Computed values

At the r2SCAN meta-GGA level, Ru in P63/mmc (in shear on (11-20) along [0001], other stresses relaxed) (remark: past the first instability in r2SCAN) shows a stiffness of the softest long-wavelength acoustic wave (at 14% shear strain) of 37.3 GPa.